{"compound": "gas-phase dissociative electron attachment e⁻ + TaCl4(SMe) → TaCl3(SMe) + Cl⁻", "method": "CCSD(T)//ωB97X-D3(BJ)", "remark": "not checked against measurements", "minimum energy thermochemically required for the reaction at 0 K [eV]": 0.11}
{"compound": "DD process e⁻ + WCl5(THF) → WCl5⁻ + THF⁺ + e⁻ in the gas phase", "system": "thf: tetrahydrofuran", "method": "B2GP-PLYP-D3(BJ)//ωB97X-D3(BJ)", "remark": "not checked against measurements", "minimum energy thermochemically required for the reaction at 0 K [eV]": 7.24}
{"compound": "gas-phase dissociative ionization e⁻ + SbMe2Ph → SbMe2⁺ + Ph + 2 e⁻", "method": "ωB97M-V//ωB97X-D3(BJ)", "remark": "not checked against measurements", "minimum energy thermochemically required for the reaction at 0 K [eV]": 10.44}
{"compound": "gas-phase dissociative ionization e⁻ + GaCl3(NCMe) → GaCl3 + MeCN⁺ + 2 e⁻", "system": "NCMe: acetonitrile", "method": "CCSD(T)//ωB97X-D3(BJ)", "remark": "not checked against measurements", "minimum energy thermochemically required for the reaction at 0 K [eV]": 13.07}